Calculated properties

PbGeTe₃ (R-3); r2SCAN+rVV10; net magnetic moment 0.00 μB per atom
BaCa₂Bi₂ (P-3m1); r2SCANh; net magnetic moment 0.00 μB per atom
silver tetrachloroaluminate (P-42c); DFT-HSE06; net magnetic moment 0.00 μB per atom
Cs₂In₃Br₉ (P-3m1); DFT-r2SCAN; net magnetic moment 0.00 μB per atom
InSiI₅ (Cmme); r2SCAN+rVV10; net magnetic moment 0.00 μB per atom
Ba₄P₂O (I4/mmm); DFT-r2SCAN; net magnetic moment 0.00 μB per atom
Li2CoInO4 (P4122); r2SCAN+U; net magnetic moment 0.00 μB per atom
Eu₂MgAg (Amm2); DFT-PBE; net magnetic moment 0.00 μB per atom
Co₆AlGe₆ (P6/mmm); DFT-PBE; net magnetic moment 0.00 μB per atom
Cu₂HfS₃ (P31m); DFT-PBE; net magnetic moment 0.00 μB per atom
LaMn2NF4 (I41/a); r2SCAN+U; net magnetic moment 0.00 μB per atom
Te₇SCl₂ (Cm); r2SCAN+D4; net magnetic moment 0.00 μB per atom